Formula; Space group; Theory; Result
orthorhombic CuLa₂BaS₄; Cmcm, #63; r2SCAN+rVV10; "Re ε_r at 633 nm wavelength 5.2; imaginary permittivity ε″ at 633 nm 1.1"
monoclinic ZnTlLiSe₂; C2/m, #12; r²SCAN; "hole effective mass at 5° from the normal to the ab plane 0.35 m_0; hole mass along the b-axis 0.99 m_0; hole eff. mass (5° from a) 2.5 m_0"
Zr4FeRh; P4/mcc; r²SCAN; bulk elastic modulus 118 GPa
β-barium hexafluorozirconate; -; r²SCAN; "electron occupation of the 5p subshell per barium atom 5.9; centre of gravity of the occupied Ba 5p states with respect to the top of the valence band -8.22 eV; electron occupation of the 4d subshell per zirconium atom 1.5; centre of gravity of the occupied Zr 4d states with respect to the top of the valence band -2.56 eV; electron occupation of the 2p subshell per fluorine atom 5.6; centre of gravity of the occupied F 2p states with respect to the top of the valence band -1.33 eV"
tetragonal BiAgLaO; P4/nmm, #129; r²SCAN; "bandwidth of hyperbolic dispersion 0.66 eV; average interband dielectric loss factor ε″ over the 800–2500 nm band 4.3"
orthorhombic PdRh₂Sc₆; Fmmm, #69; r²SCAN; "mean Bader atomic volume of scandium 14.6 Å3; mean Bader atomic volume of rhodium 29.2 Å3; mean Bader atomic volume of palladium 27.9 Å3"
monoclinic TcBaO₄I; C2/m, #12; r2SCAN+rVV10; "distance to the convex hull 40 meV per atom; cohesive energy 5.08 eV/atom; density ρ 4.21 g cm⁻³; formation energy E_f calculated with spin–orbit coupling (SOC) -1.971 eV/atom"
orthorhombic Ga₃La₄Ge; Pmm2, #25; r²SCAN; "mean Bader atomic volume of lanthanum 26.8 Å3; mean Bader atomic volume of gallium 28.5 Å3; mean Bader atomic volume of germanium 30.3 Å3"
La5AuSe4; Immm; r2SCAN+rVV10; mean atomic volume 29 Å³/atom
La(CN2)Cl; P21/m; r²SCAN; "band gap pressure coefficient 24.9 meV/GPa; calculated band gap volume deformation potential -1.98 eV; bulk modulus −V(∂P/∂V) 79.4 GPa"
cubic Ra₂CmRuO₆; Fm3̄m, #225; r²SCAN; enthalpy of formation -2.6 eV/atom
tetragonal Ni₄ZrAs₂; P4₂/mnm, #136; r²SCAN; "logarithmic derivative of the magnetic moment with respect to volume 5.10; bulk modulus −V(∂P/∂V) 186 GPa"
tetragonal Cd₂Rb₃Cl₂F₅; I4/mmm, #139; r²SCAN; "effective hole mass parallel to the ab plane 2.9 m_0; c-axis hole effective mass 19 m_0"
Mg2PoSe; I-42d; HSE06; calculated band gap 2.3 eV
LaAuGa3; I4mm; r²SCAN; "Re ε_r at 633 nm wavelength -4.9; imaginary permittivity ε″ at 633 nm 26"
orthorhombic Zn₂Au₈Cu₃; Cmmm, #65; r²SCAN; "orbital-resolved DOS at E_F for Cu 3d (eV⁻¹ per Cu atom) 0.091; orbital-resolved DOS at E_F for Au 5d (eV⁻¹ per Au atom) 0.056; orbital-resolved DOS at E_F for Zn 3d (eV⁻¹ per Zn atom) 0.005"
VRhPt4; Cmc21; r²SCAN; "mean Bader atomic volume of vanadium 9.0 Å3; mean Bader atomic volume of rhodium 14.1 Å3; mean Bader atomic volume of platinum 16.1 Å3"
monoclinic FrLi₅B₂O₆; C2/c, #15; r2SCAN+SOC; r2SCAN+SOC band gap 3.86 eV
trigonal Zn₂Pt₂MgSr; P3̄m1, #164; r²SCAN; "magnitude of the Mg quadrupole coupling constant 2.88 MHz; highest zero-field quadrupole resonance frequency of the Mg nuclei 0.863 MHz; principal EFG component V_zz at the Zn site 5.65 ×10²¹ V/m²; asymmetry parameter of the electric field gradient at Zn 0.00; magnitude of the Zn quadrupole coupling constant 16.7 MHz; highest zero-field quadrupole resonance frequency of the Zn nuclei 5.00 MHz"
tetragonal Pt₄ScLa₂Ge₃; P4̄m2, #115; r²SCAN; enthalpy of formation -1.1 eV/atom
Ba2(CN2)F2; P-3m1; r2SCAN shifted to the HSE06 gap; "direct-transition absorption onset at α = 1 × 10⁴ cm⁻¹ 5.51 eV; calculated energy difference ΔE (absorption onset minus band gap) 0.82 eV; direct-transition absorption onset at α = 10 × 10⁴ cm⁻¹ 5.64 eV; 589 nm absorption coefficient due to k-conserving transitions 0.00 per μm; limiting efficiency of a 0.5-micrometre-thick solar cell based on the direct absorption spectrum 0.0 %"
orthorhombic InCa; Cmmm, #65; r²SCAN; "imaginary part of the dielectric constant due to interband transitions at 0.5 eV 30; imaginary part of the dielectric constant due to interband transitions at 0.75 eV 22; imaginary part of the dielectric constant due to interband transitions at 1 eV 40; imaginary part of the dielectric constant due to interband transitions at 1.25 eV 23; imaginary part of the dielectric constant due to interband transitions at 1.5 eV 18; imaginary part of the dielectric constant due to interband transitions at 2 eV 13"
trigonal La₂CaTe₃; P3̄m1, #164; r2SCAN+rVV10; calculated band gap 0.0 eV
tetragonal Zn₅AgCu; P4/mmm, #123; r²SCAN; "Re ε_r at 633 nm wavelength -14; imaginary permittivity ε″ at 633 nm 7.4"
tetragonal RuTa₂Hf₂; I4/mmm, #139; r²SCAN; "electron occupation of the 5d subshell per hafnium atom 3.0; Hf 5d-band center vs. E_F (occupied states) -2.10 eV; electron occupation of the 5d subshell per tantalum atom 4.1; Ta 5d-band center vs. E_F (occupied states) -1.64 eV; electron occupation of the 4d subshell per ruthenium atom 7.4; Ru 4d-band center vs. E_F (occupied states) -2.47 eV"
CrB-type scandium monosilicide; Cmcm, #63; r²SCAN; "reflectance trough wavelength 560 nm; minimum reflectance of the dip 40 %"
rhombohedral cobalt(III) sulfide; R3̄, #148; r²SCAN; "orbital-resolved DOS at E_F for Co 3d (eV⁻¹ per Co atom) 0.41; orbital-resolved DOS at E_F for S 3p (eV⁻¹ per S atom) 0.34"
tetragonal Pt₃NiBa₂Sb₄; P4̄m2, #115; r²SCAN; resistivity–mean free path product along the worst axis 46.2 ×10⁻¹⁶ Ω m²
tetragonal Pt₃Ni₄; I4/mmm, #139; r²SCAN; "color coordinate L* 86; CIE 1976 a* coordinate 1; yellowness (b*) 4; CIELAB chroma C* 5"
rhombohedral Gd₂SrK₇B₁₅O₃₀; R32, #155; r2SCAN shifted to the HSE06 gap; "direct-transition absorption onset at α = 1 × 10⁴ cm⁻¹ 6.90 eV; calculated energy difference ΔE (absorption onset minus band gap) 0.80 eV; direct-transition absorption onset at α = 10 × 10⁴ cm⁻¹ 7.72 eV; 589 nm absorption coefficient due to k-conserving transitions 0.00 per μm; limiting efficiency of a 0.5-micrometre-thick solar cell based on the direct absorption spectrum 0.0 %"
LaNi2SbAs; P4/nmm; r²SCAN; "imaginary part of the dielectric constant due to interband transitions at 0.5 eV 60; imaginary part of the dielectric constant due to interband transitions at 0.75 eV 48; imaginary part of the dielectric constant due to interband transitions at 1 eV 31; imaginary part of the dielectric constant due to interband transitions at 1.25 eV 18; imaginary part of the dielectric constant due to interband transitions at 1.5 eV 16; imaginary part of the dielectric constant due to interband transitions at 2 eV 16"
triclinic Ge₂As₂O₇; P1̄, #2; r2SCAN shifted to the HSE06 gap; "principal index of refraction at λ = 589 nm with vibration direction 31° from c 1.75; refractive index at 589 nm in a direction 30° from the a axis 1.77; refractive index at 589 nm in a direction 42° from the b axis 1.79"